Simulation summary

compound & symmetry & system & functional & remark & result \\
\hline
In-Ga-Zn oxide (amorphous, 1:4:1 metal atomic ratio) & - & In atom (neighbours O at 2.01, 2.04, 2.16, 2.17 and 2.38 Å; nearest metal Ga at 3.00 Å; 2.17 Å from the defect) at an O vacancy (charge +1; the missing O was bonded to 1 In and 2 Ga; nearest metals Ga at 1.8 Å, Ga at 1.9 Å, In at 2.2 Å, Ga at 3.0 Å and Ga at 3.2 Å) & HSE06 on r2SCAN geometries & a learned potential made the glass; this form is never the stable one in HSE06 & net s spin on the atom (in its PAW sphere) 0.006 electrons; net p spin on the atom (in its PAW sphere) 0.005 electrons; net d spin on the atom (in its PAW sphere) 0.004 electrons \\
a-SiO$_2$ with an OH site density of 4.1 sites/nm² & - & WCl5 adsorbed on a full inhibitor layer of bis(dimethylamino)dimethylsilane (bound by SiMe2(NMe2)2 + H* → SiC4H12N* + C2H7N; 2.1 per nm²), 1.45 nm² cell & transition-state theory on r2SCAN+rVV10 & not checked against measurements; one patch of a glass that a learned potential made; the slab has a lower form; with estimated vibrations & Arrhenius activation energy of molecular desorption (400 °C) 0.99 eV; log10 of the prefactor of molecular desorption in s⁻¹ (400 °C) 17.1; log10 of the rate constant of molecular desorption in s⁻¹ (250 °C) 7.5; log10 of the rate constant of molecular desorption in s⁻¹ (400 °C) 9.7; log10 of the rate constant of molecular desorption in s⁻¹ (550 °C) 11.0 \\
neutral loss of SH on electron ionization of gaseous Y(SH)$_3$ (products: Y(SH)$_2$⁺ + SH + 2 e⁻) & - & - & B2GP-PLYP-D3(BJ)//ωB97X-D3(BJ) & not checked against measurements & thermochemical threshold energy at 0 K 10.24 eV \\
a free-standing (101) film of 10 cation layers cut from tetragonal (P42/nmc) HfO2 & - & indexed on a 3.6 × 3.6 × 5.2 Å cell, bare & one-shot HSE06 on r2SCAN+rVV10 orbitals and geometries & not checked against measurements; the k-mesh can miss a band edge & ionisation energy (mean of both faces) 7.90 eV; electron affinity (mean of both faces) 1.95 eV; theoretical band gap (counting any surface states) 5.95 eV \\
diamond cubic silicon & - & Al-Al pair (Al$_{Si}$–Al$_{Si}$), in its lowest form at each charge & HSE06 hybrid DFT & - & transition level above valence band (0/-1) 0.48 eV; pressure coefficient of the transition level's height above the valence band (0/-1) -7 meV/GPa; pressure coefficient of the transition level's depth below the conduction band (0/-1) -11 meV/GPa \\
clean CoSi$_2$(111) surface with Si–Co–Si trilayer termination & - & B atom (in BCl2; bonded to 2 Cl, and to Co of the surface) of reacted BCl3 (split into BCl2 (on Co and Si) and Cl (on Co and Si)), coverage 0.91 per nm² & r2SCAN ΔSCF on r2SCAN+rVV10 geometries & not checked against measurements; other products may be lower & core-level B 1s binding-energy shift (relative to B bonded to 3 Cl in gaseous BCl3, after adding the adsorbate-free surface's work function) -4.13 eV; initial-state part of the B 1s shift (relative to B bonded to 3 Cl in gaseous BCl3, after adding the adsorbate-free surface's work function) -0.55 eV; final-state (screening) part of the B 1s shift (relative to B bonded to 3 Cl in gaseous BCl3, after adding the adsorbate-free surface's work function) -3.58 eV \\
Al (aluminum) & Fm$\bar{3}$m & 60° dislocation with Burgers vector 1/2⟨110⟩, Burgers vector 1/2⟨110⟩, line along ⟨110⟩, glide plane (111), dipole array with cores 24 Å apart & GGA-PBEsol & not checked against measurements; the shear moduli aren't converged & prelogarithmic elastic factor 0.177 eV/Å \\
an O vacancy in amorphous In-Ga-Zn oxide (In:Ga:Zn = 1:3:2) & - & 168-atom sample no. 8, Fermi level at the conduction band minimum, against ½O2 & HISS & a learned potential made the glass; not checked against measurements & formation energy at the most stable site (charge +2) 3.67 eV; formation energy at the most stable site (charge 0) 3.27 eV \\
amorphous InGaZnO$_4$ generated with a cooling rate of 3 K/ps & - & O atom (bonded to 1 In, 1 Ga and 1 Zn at 1.80 to 2.19 Å), defect-free, quenched sample 4 & HSE06 on r2SCAN geometries & such values missed their lab check; a learned potential made the glass & quadrupole coupling C_Q of ¹⁷O -4.40 MHz \\
Hf$_{0.5}$Zr$_{0.5}$O$_2$, tetragonal, S.G. P42/nmc & - & clamped to the polar phase's (101) plane at -1% biaxial strain, in its own lowest orientation, one quasi-random Hf16Zr16O64 cell & r2SCAN+rVV10 & - & mean Born effective charge of Hf 5.33 e; mean Born effective charge of Zr 5.41 e; mean Born effective charge of O -2.68 e \\
Pca2_1 Hf$_{0.5}$Zr$_{0.5}$O$_2$ (110) slab in vacuum (8 cation layers) & - & polar axis c, Hf and Zr in alternate planes, with 3 HF taken up on each face per 37 Å² cell & r2SCAN+rVV10 & not checked against measurements & polar displacement in the film's middle as a share of the bulk's (along the bulk's direction) 93 %; polar displacement of the cations relative to the anions in the film's middle (in-plane magnitude) 0.270 Å; polar displacement of the cations relative to the anions in the film's middle (out-of-plane magnitude) 0.000 Å \\
wurtzite zinc oxide & P6$_3$mc & substitutional C on the O site (C$_{O}$), charge 0, spin 1, about C1 symmetry, nucleus: O with 4 Zn at 1.97 to 2.00 Å, 3.18 Å from the atom with the most spin, mean of 2 alike & PBEsol on HSE06 geometries & - & isotropic ¹⁷O hyperfine coupling a -9.87 MHz; axial ¹⁷O hyperfine coupling b (A∥ = a + 2b) -3.93 MHz; net spin on the atom (in its Voronoi cell) 0.049 electrons \\
hydroxylated m-ZrO$_2$($\bar{1}$11) with 4.5 bridging OH/nm² & - & reaction O-H* + Hf(NMe2)4 → O-Hf(NMe2)3* + HNMe2 (Hf(NMe2)4 = tetrakis(dimethylamido)hafnium) at a full inhibitor layer of ethanol (bound by EtOH + OH* → C2H5O* + H2O; 4.5 per nm²), less one molecule per cell,, 1.33 nm² cell, gas at 10 Pa & transition-state theory on HSE06-D3(BJ)//r2SCAN+rVV10 & not checked against measurements; with estimated vibrations & log10 of the net rate per site in s⁻¹, ignoring competing reactions (150 °C) 4.1; log10 of the net rate per site in s⁻¹, ignoring competing reactions (250 °C) 4.1; log10 of the net rate per site in s⁻¹, ignoring competing reactions (350 °C) 3.7 \\
amorphous InZnO_x (In/Zn = 1/3) & - & O atom (bonded to 2 In and 1 Zn; 2.56 Å from the defect) at interstitial H (charge +1; as a hydroxyl; nearest metals Zn at 2.3 Å, In at 2.5 Å, Zn at 2.7 Å, Zn at 2.7 Å and Zn at 2.8 Å) & r2SCAN meta-GGA & not checked against measurements; a learned potential made the glass; includes a lasting rearrangement of the glass; without the cell's charged background, about 0.2 eV higher per unit of positive charge; with the core hole its sign may differ & initial-state O 1s binding-energy shift (relative to its element's mean in the defect-free film) -0.62 eV; initial-state O 1s binding-energy shift (relative to the same atom without the defect) 0.04 eV \\
In-Ga-Zn oxide (amorphous, 4:1:1 metal atomic ratio) & - & Zn atom (neighbours O at 1.86, 1.93, 1.97 and 2.24 Å; nearest metal Zn at 2.99 Å; 4.04 Å from the defect) at interstitial H (charge 0; as H on metal; nearest metals Zn at 1.8 Å, Zn at 2.3 Å, Zn at 2.3 Å, Ga at 2.3 Å and Ga at 2.5 Å) & HSE06 on r2SCAN geometries & a learned potential made the glass; the structure isn't a minimum in HSE06; this form is never the stable one in HSE06 & net s spin on the atom (in its PAW sphere) 0.000 electrons; net p spin on the atom (in its PAW sphere) 0.004 electrons; net d spin on the atom (in its PAW sphere) 0.006 electrons \\
bare Cu(111) slab & - & reaction [C2H3O2]* + MoCl5 → Cl* + [C2H3O2]MoCl4* at a full inhibitor layer of acetic acid (bound by AcOH → C2H3O2* + ½ H2; 6.7 per nm²), less one molecule per cell,, 1.48 nm² cell & rev-vdW-DF2//r2SCAN+rVV10 & not checked against measurements & reaction energy (from the separated reactants to the adsorbed products) -1.41 eV \\